La2FeAlO6 in R-3, (11-20) surface, 11.1 Å film
functional: GGA-PBE
remark: not the ground state
mean distance to the nearest neighbour: 2.002 Å
distance between the film's outermost nuclei: 10.27 Å
shortest distance between two atoms: 1.828 Å

ordered GaTe0.75Se0.25 in P3m1, #156, point defect Bi_{Se}, substitution level 1/4
functional: PET-OMAD-S+D3(BJ) (machine-learned potential)
substitution energy: 1.4 eV

GaAl2As3 in Imm2, #44
functional: r²SCAN
calculated band gap: 1.8 eV

ε-Ag3Sn in Pmmn, (100) surface, 9.6 Å film
functional: GGA-PBE
work function: 4.3 eV

ReBaO3 in Pm-3m, #221
functional: r²SCAN
density of states within about 0.4 eV of the Fermi level: 0.564 states/eV per atom

hcp Re in P63/mmc, (11-20) surface, 12.4 Å film
functional: GGA-PBEsol
surface energy: 3.5 J/m²

Pt2Al3 in P-3m1, neutral Pt interstitial, 30-atom cell, Al-rich
functional: LAK
remark: doubtful: it includes the strain energy of another functional's geometry
formation energy: 2.8 eV

ZnSn3O4 in I4mm, sheet, 3 layers
functional: r2SCAN+D3(BJ)-ATM
hole mass (harmonic mean over directions): 0.918 m_e